DFT-PBE predicts that the (010) surface of B2NAs [C2/m] (6.6 Å film) has a CBM depth below vacuum of 4.68 eV.
LAK gives an isolated sheet of BiSbTe3 a CBM depth below vacuum of 4.14 eV.
DFT-r2SCAN gives SnS(010) [Pnma, No. 62] (film thickness 8.0 Å) a CBM depth below vacuum of 3.97 eV. When SnS (Pnma) is measured, the electron affinity is 3.65 eV (single crystal, 300 K, XPS and IPES).
optB88-vdW predicts that a sheet of PAsO4 [Pnma] (1 layer) has a CBM depth below vacuum of 4.23 eV.
DFT (LDA) predicts that ordered Hg0.5Zn0.5Se(11-20) [P3m1, No. 156] (film thickness 8.3 Å) has a CBM depth below vacuum of 4.73 eV.
DFT (LDA) gives an isolated sheet of CdCl2-type NiCl2 [R-3m, No. 166] (thickness of 3 layers) a CBM depth below vacuum of 5.72 eV.
DFT-HSE06 gives an isolated sheet of InAlSeTe (remark: doubtful) a CBM depth below vacuum of 3.87 eV.
PBE+D3(BJ) predicts that an isolated sheet of HfZrSn2S8 [Pm, No. 6] (1L) has a CBM depth below vacuum of 5.26 eV.
DFT-HSE06 predicts that cubic ZnTe(110) (film thickness 10.7 Å) has a CBM depth below vacuum of 3.10 eV. In experiments on ZnTe (cubic, F-43m), the electron affinity is 3.5 eV.
DFT-PBE gives AgCu3O2(0001) [R-3m, No. 166] (film thickness 6.2 Å) a CBM depth below vacuum of 4.43 eV.
rev-vdW-DF2 gives an isolated sheet of In3GaSe3S [Cm, No. 8] (thickness of 2 layers) (remark: doubtful) a CBM depth below vacuum of 4.90 eV.
DFT-HSE06 predicts that an isolated sheet of ordered GeTe0.25Se0.75 has a CBM depth below vacuum of 3.11 eV.
DFT-PBEsol predicts that ordered In0.4Al0.6As(11-20) [R3m, No. 160] (film thickness 6.2 Å) has a CBM depth below vacuum of 4.87 eV.
DFT (LDA) gives an isolated sheet of ordered MoS1.5Se0.5 [P21/m, No. 11] (thickness of 2 layers) a CBM depth below vacuum of 4.71 eV.
optB88-vdW predicts that an isolated sheet of MnBi2Te4 [R-3m, No. 166] (1L) has a CBM depth below vacuum of 4.01 eV.
DFT-r2SCAN predicts that Y2GaAlN4(010) [Cm, No. 8] (film thickness 8.7 Å) has a CBM depth below vacuum of 1.85 eV.